PET-OMat-S (machine-learned potential) gives Rh incorporated on the Ge sublattice (site 1 of 2) in Pt2Ge [P31m] (1 of 9 replaced) an energy of substitution of 1.93 eV.

vdW-DF2 predicts that the UNiSb2(100) surface [P4/nmm] (film thickness 8.6 Å) has an electronic density of states near the Fermi level (within about 0.2 eV) of 1.246 states/eV per atom, a spin polarisation in the vicinity of the Fermi level of 38.48 % and a largest on-site spin moment of 2.170 μ_B.

HSE12s predicts that the Na2Cu2ZrS4(001) surface [C2/m] (film thickness 6.5 Å) has an ionisation energy of 3.34 eV.

DFT (LDA) gives the (010) surface of Rb2HOCl [P21/m] (8.8 Å film) a computed band gap E_g of 3.40 eV.

hybrid DFT (HSE06) gives CuGaOS [P21/c] a computed lowest direct bandgap of 1.164 eV.

DFT-PBEsol gives the neutral Zn vacancy (site 2 of 4) in Hg2Zn2SeTe3 [Pm] (32 atoms per supercell, pure elements as reference) an E_f of 1.81 eV.

MACE-MPA-0 (machine-learned potential) predicts that MnPtS4 [P2/m] (remark: doubtful: it includes the strain energy of another functional's geometry) has a formation energy per atom of -0.42 eV/atom.

hybrid DFT (HSE06) gives the Pt4Cu5Ge(001) surface [P-1] (film thickness 11.5 Å) (remark: doubtful: it includes the strain energy of another functional's geometry) a γ_surf of 1.78 J/m2.

hybrid DFT (HSE06) gives Nb incorporated on the W sublattice (6-fold site) in a sheet of WSTe (1 of 12 replaced) a computed widest band gap in the vicinity of the Fermi level of 1.318 eV and a computed occupied-unoccupied gap of 0.000 eV.

hybrid DFT (HSE06) gives Cd3Zn6Se3AsTe5 [Cm] (distant pair) (remark: doubtful: it includes the strain energy of another functional's geometry) an E_int of the pair (< 0 for attraction) of -0.001 eV.

PET-OMAD-S (machine-learned potential) predicts that BaSr3Au6 [Amm2] has a formation energy per atom of -0.66 eV/atom.

PBEsol+SOC predicts that a (0001)-oriented film of CoNi2 (parent-cubic {111} orientation, thickness of about 12 Å, with replacement of the outermost nickel by copper) has an electronic density of states near the Fermi level (within about 0.2 eV) of 1.049 states/eV per atom, a largest on-site spin moment of 1.587 μ_B and a largest absolute orbital contribution to an atom's magnetic moment of 0.072 μ_B.